First-principles data

C (carbon) in Fd-3m, No. 227 by PBE+D3 → highest vibrational frequency at Γ including longitudinal-transverse optical splitting 1306 1/cm; vs experimental value: zone-centre LO phonon = 1335 cm⁻¹ (diamond)
Li2GeO3 in Cmc21 by RPBE → highest vibrational frequency at Γ including longitudinal-transverse optical splitting 835 1/cm
rock-salt calcium selenide by BLYP → highest vibrational frequency at Γ including longitudinal-transverse optical splitting 246 1/cm, ν_LO(Γ) 246 1/cm; vs experimental value: zone-centre LO phonon = 220 cm⁻¹
tetragonal potassium copper fluoride in I4/mcm, No. 140 by revPBE → highest vibrational frequency at Γ including longitudinal-transverse optical splitting 489 1/cm
MgO (magnesium oxide) in Fm-3m, No. 225 by revPBE → highest vibrational frequency at Γ including longitudinal-transverse optical splitting 666 1/cm, ν_LO(Γ) 666 1/cm; vs experimental value: zone-centre LO phonon = 21.52 THz, or 717.8 cm⁻¹
Rb2ZrF6 (rubidium hexafluorozirconate) in P-3m1, No. 164 by BLYP → highest vibrational frequency at Γ including longitudinal-transverse optical splitting 546 1/cm
CuFeS2 in I-42d by DFT-LDA (remark: the same as without the splitting, since it is a metal in LDA) → highest vibrational frequency at Γ including longitudinal-transverse optical splitting 427 1/cm
FePS3 in C2/m by AM05 (remark: it relaxed far from the starting structure; the same as without the splitting, since it is a metal in AM05) → highest vibrational frequency at Γ including longitudinal-transverse optical splitting 559 1/cm
rhombohedral chromium tribromide by PBE+U → highest vibrational frequency at Γ including longitudinal-transverse optical splitting 295 1/cm
MgFe2O4 in Imma by BLYP (remark: the same as without the splitting, since it is a metal in BLYP) → highest vibrational frequency at Γ including longitudinal-transverse optical splitting 587 1/cm
NaCl-type ytterbium monosulfide by HSEsol → highest vibrational frequency at Γ including longitudinal-transverse optical splitting 270 1/cm, ν_LO(Γ) 270 1/cm; vs experimental value: zone-centre LO phonon = 272 cm⁻¹ (300 K)
orthorhombic YFeO3 in Pnma by PBE0 → highest vibrational frequency at Γ including longitudinal-transverse optical splitting 670 1/cm